First-principles data

We ran r2SCAN on a thin (100)-oriented layer of CaRbSb (about 11 Å thick) and found that its calculated lowest direct bandgap is 1.570 eV.
We ran TM on an O-for-Br substitution in AgBr4H2Rb (space group I222, no. 23) (1 in 16) and found that its total spin moment per cell is 1 Bohr magnetons and its maximum site-projected spin moment is 0.319 Bohr magnetons.
We ran r2SCAN+D3(BJ)-ATM+SOC on a Be-for-Bi substitution in bismuth oxytelluride (space group I4/mmm, no. 139) (1 in 10) (remark: doubtful: it includes the strain energy of another functional's geometry) and found that its substitution energy E_sub is -1.3 eV.
When a Ge-for-Ga substitution (site 2 of 4) in Ga4In4SeTe7 (space group Pm, no. 6) (1 in 8) is calculated with rVV10 (remark: doubtful: the moment doesn't fit the electron count, so bands are partly filled on this k-mesh), the total spin moment per cell is 0.555 Bohr magnetons and the maximum site-projected spin moment is 0.066 Bohr magnetons.
We ran HSE06 on a P-for-Si substitution (site 3 of 4) in Ge5Si2 (space group Cm, no. 8) (1 in 12) and found that its calculated largest energy gap near the Fermi level is 0.648 eV and its calculated HOMO-LUMO energy gap ΔE_HL is 0.000 eV.
When a neutral C vacancy (site 5 of 5) in Si8C7Ge (space group Pmm2) (64-atom cell, from the pure elements) is calculated with OFR2 (remark: doubtful: it includes the strain energy of another functional's geometry), the formation energy E_f is 3.8 eV.
We ran LDA on the (100) surface of FH5Rb2Si (space group I4mm, no. 107) (11.4 Å film) and found that its IP is 4.4 eV.
When a Cu-for-Au substitution in AuPdZr2 (space group P4/mmm, no. 123) (1 in 8) is calculated with HSE06, the substitution energy E_sub is 0.9 eV.
We ran LDA on the (100) surface of tetragonal double perovskite AgAuCl6Cs2 (3.6 Å film) and found that its calculated energy band gap is 0.8 eV.
We ran r2SCAN on Fe2PtAl3 (space group P4/mmm) and found that its density of electronic states g(E) within roughly 0.4 eV on either side of the Fermi level is 0.727 states/eV per atom, its spin polarization P close to the Fermi level is -12.72 % and its maximum site-projected spin moment is 0.091 Bohr magnetons.
When AlIrRu3Ta3 (space group I4mm, no. 107) is calculated with TM, the density of electronic states g(E) within roughly 0.4 eV on either side of the Fermi level is 0.583 states/eV per atom.
We ran PBEsol on an In-for-Al substitution in AlFeMnMoV (space group R3m, no. 160) (1 in 7) and found that its substitution energy E_sub is 1.9 eV.
When Pd substituting for Ni in NiAu3 (space group C2/m) (1 in 8) is calculated with r2SCAN (remark: doubtful: it includes the strain energy of another functional's geometry), the substitution energy E_sub is -0.7 eV.
We ran PBEsol on InMg2Rh3 (space group Cmmm, no. 65) and found that its density of electronic states g(E) within roughly 0.2 eV on either side of the Fermi level is 0.405 states/eV per atom, its Voigt–Reuss–Hill shear modulus is 74.73 GPa, its Hill-averaged Young's modulus is 191.2 GPa, its Poisson's ratio ν_H in the Hill approximation is 0.279, its longitudinal sound velocity v_l (polycrystalline) is 5.325 km/s and its speed of sound (shear waves, polycrystal) is 2.946 km/s.
We ran LDA on Cu2Ge2Np (space group I4/mmm, no. 139) (remark: doubtful: it includes the strain energy of another functional's geometry) and found that its formation energy from the elements is -0.1 eV atom⁻¹.
When Cd substituting for Al (site 2 of 4) in GaAl4BP6 (space group P1) (1 in 8) is calculated with r2SCAN+D3(BJ) (remark: doubtful: it includes the strain energy of another functional's geometry), the substitution energy E_sub is 2.1 eV.
We ran rVV10 on an I-for-Se substitution (site 3 of 4) in Mo3ReS4Se4 (space group P3m1, no. 156) (1 in 12) and found that its density of electronic states g(E) within roughly 0.4 eV on either side of the Fermi level is 0.481 states/eV per atom.
We ran mBEEF on the (100) surface of Rb2MgCl2I2 (space group I4/mmm) (5.1 Å film) and found that its IP is 6.2 eV.
When the (101) surface of Co2RbSe2 (space group I4/mmm, no. 139) (7.4 Å film) is calculated with PET-OMat-S (machine-learned potential), the surface energy per unit area is 0.4 J/m2.
When a neutral Ga-on-S antisite (site 1 of 2) in Y4GaAsS2 (space group P2/m) (32-atom cell, from the pure elements) is calculated with r2SCAN, the formation energy E_f is 4.2 eV.
When an atomically thin sheet of O2PbS2SrZn2 (space group P3m1, no. 156) (2 layers) is calculated with rev-vdW-DF2, the calculated energy band gap is 0.0 eV.
When the (100) surface of AsBaFMg (space group P4/nmm, no. 129) (10.9 Å film) is calculated with HSE06, the calculated lowest direct bandgap is 1.973 eV.
When neutral Ti on the K site (site 1 of 2) in K2N4TiW (space group I-4, no. 82) (40-atom cell, from the pure elements) is calculated with r2SCAN, the formation energy E_f is 3.3 eV.
We ran HSE06 on a (11-20) film of VTlF2 (about 10 Å thick (on the ordered crystal's own axes), with Ga for the outermost Tl) and found that its total magnetic moment per atom is 0.7 μ_B/atom.
When K5Rb3Se8Th2 (space group P1, no. 1) is calculated with r2SCAN+SOC (remark: doubtful: it includes the strain energy of another functional's geometry), the ΔE_mix vs. C2/m K4ThSe4 and C2/m Rb4ThSe4 is 3.767 meV/atom.
We ran N12 on neutral Se on the Te site (site 2 of 2) in Pt2S2SeTe (space group Cm, no. 8) (36-atom cell) and found that its density of electronic states g(E) within roughly 0.4 eV on either side of the Fermi level is 0.211 states/eV per atom.
When a neutral Pb vacancy (site 2 of 2) in CdPb4S5 (space group Immm, no. 71) (30-atom cell, from the pure elements) is calculated with PBEsol, the formation energy E_f is 2.2 eV.
We ran HSE06 on In2AlGaNAs3 (space group Aem2) and found that its density of electronic states g(E) within roughly 0.4 eV on either side of the Fermi level is 0.029 states/eV per atom.
When the (010) surface of GeNiPd5Si2 (space group Amm2, no. 38) (5.6 Å film) is calculated with HSE03, the calculated energy band gap is 0.0 eV.
We ran r2SCAN+D3(BJ)-ATM on the (101) surface of RuV5W4 (space group P4/mmm, no. 123) (8.9 Å film) and found that its density of electronic states g(E) within roughly 0.2 eV on either side of the Fermi level is 0.898 states/eV per atom.
When a thin (110)-oriented layer of AgRhTi4 (about 8 Å thick, with Ir for the outermost Rh) is calculated with PBEsol, the total magnetic moment per atom is 0.2 μ_B/atom.
When a neutral Sc vacancy in HfO6ScTa (space group P42nm, no. 102) (36-atom cell, from the pure elements) is calculated with MACE-MPA-0 (machine-learned potential), the formation energy E_f is 12.8 eV.